Q: What does ωB97M-V//r2SCAN+rVV10 give for the reaction NH2* → NH2(g) (desorption of a radical) at a surface C atom on 4H-polytype SiC(000-1) otherwise covered by H (neighbouring C atom carrying H, lateral cell area 0.98 nm²) (remark: not checked against measurements)?
A: The desorption energy is 3.71 eV.

Q: What does rev-vdW-DF2//r2SCAN+rVV10 give for the reaction CH3* → CH3(g) (desorption of a radical) at a surface P atom on H-terminated GaP(001)-(2×2) apart from the reaction site (one H on each dimer, a neighbouring P bears H, 1.18 nm² cell) (remark: not checked against measurements)?
A: The desorption energy is 3.21 eV.